Within DFT-PBEsol, Zr2Nb5 in R-3m, #166 (remark: without LO-TO splitting) is found to have a highest zone-center phonon of 184 cm-1.
CsKGeCl6 in F-43m, #216 was studied in DFT (r2SCAN) (remark: without LO-TO splitting), where its highest zone-center phonon equals 305 cm-1.
Within r2SCAN+D3(BJ), ZnIn2O4 in R3m, #160 (remark: without LO-TO splitting) is found to have a highest zone-center phonon of 654 cm-1.
AlVO4 in F-43m, #216 was studied in DFT-PBEsol (remark: without LO-TO splitting), where its highest zone-center phonon equals 1033 cm-1.
Within DFT-PBEsol, BaSrIr4Ge4 in Cmmm, #65 (remark: without LO-TO splitting) is found to have a highest zone-center phonon of 247 cm-1.
Within DFT (LDA), Cs2PbCl4Br2 in I4/mmm (remark: without LO-TO splitting) is found to have a highest zone-center phonon of 246 cm-1.
Ta2VMoGa2 in P-4m2 (on the lattice of Hf2VMoGa2) was studied in hybrid DFT (HSE06) (remark: without LO-TO splitting), where its highest zone-center phonon equals 280 cm-1.
NiBi2 in C2/m, #12 (at 0.5 GPa) was studied in DFT-PBEsol (remark: without LO-TO splitting), where its highest zone-center phonon equals 218 cm-1.
Within hybrid DFT (HSE06), Al2NP in R3m, #160 (remark: without LO-TO splitting) is found to have a highest zone-center phonon of 748 cm-1.
PbSi2CGe2 in P3m1, #156 (+2% biaxial strain in the (11-20) plane) was studied in PET-OMat-S (machine-learned potential) (remark: without LO-TO splitting), where its highest zone-center phonon equals 680 cm-1.
AlBP2 in P-4m2, #115 (-0.5% biaxial strain in the (001) plane) was studied in DFT-PBEsol (remark: without LO-TO splitting), where its highest zone-center phonon equals 670 cm-1.
Within hybrid DFT (HSE06), Cu5InTe in P4/mmm, #123 (remark: without LO-TO splitting) is found to have a highest zone-center phonon of 179 cm-1.